{"compound": "Ag₃SnP₇", "space_group": "No. 11", "system": "neutral P vacancy, 4f position, fractional coordinates 0.28, 0.09, 0.2, P-rich chemical potential", "method": "r2SCAN", "defect formation energy without geometry optimisation [eV]": 2.00, "ΔM_tot [Bohr magnetons]": 1}
{"compound": "Fe₀.₁₂₅Cd₀.₈₇₅Se", "space_group": "No. 186", "system": "statistically disordered mixed crystal", "method": "HSE06", "computed bandgap energy [eV]": 1.7}
{"compound": "Ba5Au2In", "space_group": "I4/mcm", "system": "(102) surface, ending in Au over Ba", "method": "r2SCAN", "shift of the outer Au atoms toward the vacuum, relative to the slab midplane [Å]": -0.35}
{"compound": "Si(CN2)2", "space_group": "Pn-3m", "system": "B on Si's site", "method": "r²SCAN with HSE06 band edges", "remark": "further charges may be stable; The perfect crystal gains by a distortion that a defect or a carrier set off in another calculation, so it is probably unstable at 0 K, and these numbers are for the undistorted form", "transition level ε(0/−) measured from the VBM [eV]": 1.57, "transition level ε(0/−) measured down from the CBM [eV]": 4.00}
{"compound": "quartz-type AlAsO₄", "system": "H interstitial", "method": "HSE06", "remark": "further charges may be stable", "transition level ε(+/−) measured from the VBM [eV]": 4.32, "transition level ε(+/−) measured down from the CBM [eV]": 1.97}
{"compound": "molybdenite (MoS₂)", "space_group": "No. 194", "system": "Ni interstitial", "method": "r²SCAN+rVV10 with HSE06 band edges", "remark": "further charges may be stable", "zero-phonon line for electron capture in charge state +1 [eV]": 1.31, "relaxation energy E_rel (electron capture, initial charge +1) [eV]": 0.03, "luminescence band maximum for radiative capture of an electron by the defect with charge +1 [eV]": 1.29, "emission FWHM at 300 K for electron capture in charge state +1 [eV]": 0.09}
{"compound": "La₄O₄Se₂S", "space_group": "No. 38", "system": "neutral O vacancy, O-rich chemical potential, lattice site 4c, frac. coords. [0.24, 0, 0.09]", "method": "r2SCAN", "energy of formation [eV]": 6.4}
{"compound": "HoAl3(BO3)4", "space_group": "R32", "system": "(10-11) surface, ending in O over O and Al, from the bulk band edges", "method": "HSE06", "remark": "4f levels left out", "electron affinity (EA) [eV]": 1.4}